Computed values

LAK ΔSCF on r²SCAN geometries run on non-crystalline In–Ga–Zn oxide with [In]:[Ga]:[Zn] = 1:1:4, metal with a share of the trapped electrons at interstitial H (charge -1; with two electrons trapped on metals) (remark: not checked against measurements; a learned potential made the glass; most sites may ionize in a larger cell; some sites aren't minima in HSE06; some sites include a lasting rearrangement of the glass; most sites are probably less stable than at charge +1) finished: 1σ of the Ga 2p CLS (N = 5 sites with Ga as that atom) = 0.44 eV